According to HSE, the (W_Hf + V_Hf) complex in HfZrO₄ (hafnium zirconate) [Pc, monoclinic] (polar orthorhombic phase, Hf and Zr in alternate (001) planes, charge -3, spin 1/2, about C1 symmetry, nucleus: O with 1 W at 2.02 Å, 2 Zr at 2.15 to 2.26 Å and 1 Hf at 2.37 Å, 2.02 Å from the atom with the most spin) has a ¹⁷O HFC principal value Aii (lowest in magnitude) of 4.59 MHz, an oxygen-17 hyperfine interaction tensor eigenvalue with the middle absolute value of -6.56 MHz, a principal component of A(¹⁷O) with the largest absolute value of 6.98 MHz and a core contribution to the ¹⁷O Fermi contact term of 0.98 MHz.
At the rev-vdW-DF2 level, the band of the symmetric Si-C stretch of CH3 bonded to Si (the higher in wavenumber of 2 such; one mode per cell) at the reacting site after the step N-H* + SiMe3(NMe2) → N-SiMe3* + HNMe2 on AlN(10-10) with 1 ML NH₂ atop surface Al and 1 ML H atop surface N (one per site) (slab model with a cell area of 0.9 nm²) (remark: not checked against measurements; the product may have lower forms; less sure, as it couples to atoms that were held) shows a surface-normal component of the infrared intensity per cell of 1.1 km/mol.
According to RPBE//rev-vdW-DF2, the reaction CoCp(CO)2* → CoCp(CO)* + CO* on Si-terminated CoSi2(111) precovered with 3.4 (Cp) per nm² (periodic surface cell of 1.49 square nanometres) (remark: the barrier may be far too high, as the path may not begin at the reactant's lowest pose; the layer rearranges into a higher form than its reference, and a lower one may exist; the search may have missed a lower arrangement of the layer; the reactant is unbound in this method, so this means little) has an Ea from the adsorbed reactant of 2.58 eV.
According to r2SCAN ΔSCF on r2SCAN+rVV10 geometries, a C atom (bonded to 2 H, C and Al, and to Ti of the surface) of intact adsorbed AlEt3 on bare (101) surface of anatase TiO₂ (adsorbed at an areal density of 0.86/nm²) (remark: its lab check passed, but had no case like this; at best metastable, as a reacted form is lower) has a C 1s BE (vs. E_vac of the adsorbate-free surface, one-point calibration to experiment) of 288.75 eV.
According to HSE, Nb on Pb's site in Pb2ZrTiO6 [R3m] (on the 3a site with 9 O neighbours at a mean 2.77 Å, with the pure elements as reservoirs) (remark: a hybrid suits this metal reservoir poorly; not checked against measurements) has a formation energy at the VBM for charge state -1 of 3.75 eV.
According to rev-vdW-DF2, the reaction Ru(chd)(CO)3* + O* → Ru(cyclo[CH2CHCHCHCHCH])(CO)3* + OH* on Ru(10-15) (chd: 1,3-cyclohexadiene) (remark: this method puts whole depositions too far uphill; an adsorbate's ring lies on the surface, and has nearly left its metal) has an energy of reaction with all species adsorbed separately of -0.46 eV.
According to HSE, Li on Zn's site next to interstitial F in InGaZnO4 [P2/m] (Ga and Zn ordered in rows, charge -1, spin 1/2, about C1 symmetry, nucleus: Zn with 5 O at 1.97 to 2.12 Å, 2.12 Å from the atom with the most spin) (remark: the isotropic part lacks core polarization) has a ⁶⁷Zn Fermi contact parameter a of -20.1 MHz and a ⁶⁷Zn anisotropic hyperfine constant b (A∥ = a + 2b) of 1.14 MHz.
At the B3LYP-D4/C-PCM with no outer waters level, [FeCl₃(OH)(H₂O)]⁻ in aqueous solution (trigonal bipyramidal, sextet) shows a max. harmonic vib. freq. of 3819 cm⁻¹.
According to r2SCAN+rVV10, the reaction Si-H + HCl → Si-Cl + H2 of one molecule with one Si-H bond in silicon-rich hydrogenated amorphous silicon nitride (SiN:H) with 13% H (modelled as Si52N56H16) (at one 1.48 Å bond picked as typical, with the attacked Si bonded to 1 H, 2 N and 1 Si, and the leaving H to 1 Si, with the molecule beside it, before it reacts) (remark: the glass is a bond-switching model) has a Si–H distance (attacked atom to leaving atom) of 1.51 Å, a d(Si–Cl) between the attacked atom and the Cl from the molecule of 3.53 Å, a distance between the Cl of the molecule and the transferred H of 1.32 Å and a d(H_leaving–H_transferred) of 1.51 Å.
According to HSE, the Siᵢ defect in θ-aluminium oxide [C2/m, monoclinic] (at the lowest point of the migration energy curve) (remark: not checked against measurements) has an Ω_rel at q = 0 of 19.1 Å3.
According to r2SCAN molecular dynamics, a PKA on the Ga sublattice of GaP (gallium(III) phosphide) [F-43m, cubic] (13.1 eV PKA bonded to 4 P, 144-atom supercell, 0 K, recoil along [0.27 -0.77 1], 48° from the direction to a bonded neighbor, impact parameter 0.9 Å relative to the Ga atom 3.8 Å ahead, single trajectory) has a PKA displacement at t = 6.77 fs of 0.40 Å, a PKA displacement at t = 8.69 fs of 0.52 Å, a PKA displacement at t = 12.65 fs of 0.74 Å, a PKA displacement at t = 18.93 fs of 1.07 Å, a PKA displacement at t = 25.66 fs of 1.40 Å and a PKA displacement at t = 40.69 fs of 2.05 Å.
At the HSE06 on r2SCAN geometries level, an O atom (bonded to 4 Zn; 3.33 Å from the defect) at an O vacancy (charge 0; the missing O was bonded to 4 Zn; nearest metals Zn at 1.6 Å, Zn at 1.7 Å, Zn at 1.8 Å, Zn at 1.8 Å and Ga at 3.5 Å) in a-InGaZnO (In:Ga:Zn = 1:1:4) (remark: such values missed their lab check; a learned potential made the glass) shows a C_Q(¹⁷O) of 1.81 MHz.
At the ωB97M-V/SMD//B3LYP-D4 level, the Ge–Si bond-breaking reaction in the etching of SiGe by aqueous HF₂⁻ with NH₄⁺, modeled by the GeH(OH)₂-SiH₃ cluster (3 additional explicit water molecules, 1 M preassociated etchant, associative pathway) (remark: this method missed its lab check; ωB97M-V's barriers for Ge and SiGe are far above those from measured etch rates) shows a gas-phase electronic contribution to ΔG‡ at 25 °C of 81.5 kJ mol⁻¹, an implicit solvation contribution to the free energy barrier at 25 °C of 6.9 kJ mol⁻¹, a ZPE contribution to ΔG‡ at 25 °C of 7.0 kJ mol⁻¹, a thermal enthalpy component of the free energy barrier at 25 °C of -2.8 kJ mol⁻¹ and a −TΔ‡S (25 °C) of 58.0 kJ mol⁻¹.
According to r2SCAN+rVV10//rev-vdW-DF2, the reaction Rh(acac)(cod)* → Rh(cod)* + acac* on Rh(211) precovered with 11.2 B per nm² (1.78 nm² cell, acac: acetylacetonate, cod: 1,5-cyclooctadiene) (remark: the same calculation in rev-vdW-DF2 missed its lab check on clean surfaces' barriers; the surface itself rearranges; the slab's lower magnetic state isn't used) has an Ea from the adsorbed reactant of 0.49 eV.
According to r2SCAN+rVV10 on rev-vdW-DF2 geometries, an ordered monolayer of the alcohol C18H38O (R-OH → RO* + ½ H2, R = octadecyl) on adsorbate-free Ta(110) surface (3.72 molecules per square nanometre, with 2 in the computational cell) (remark: not checked against measurements) has a reaction energy per molecule relative to the uncoated surface and gas-phase molecules (negative = favorable) of -3.89 eV and a WF of the uncoated surface of 5.01 eV.
At the r²SCAN level, the (V_Si + Hᵢ) complex in zinc blende SiGe [F-43m, cubic] (ordered compound, not a random alloy, M_tot(q = +1) = 0 μB, M_tot(q = 0) = 1 μB) (remark: one charge would lose its carrier to a band; such values missed their lab check) shows a relaxation energy in charge state +1, from the equilibrium geometry of charge state 0 of 0.07 eV, a Huang–Rhys factor for lattice relaxation after the charge-state change 0 → +1, evaluated in charge state +1 of 7.5, an effective phonon energy at charge +1, +1/0 configuration coordinate of 9 meV, a relaxation energy in charge state 0, from the equilibrium geometry of charge state +1 of 0.07 eV, a Huang–Rhys factor for lattice relaxation after the charge-state change +1 → 0, evaluated in charge state 0 of 7.9 and an effective phonon energy at charge 0, +1/0 configuration coordinate of 9 meV.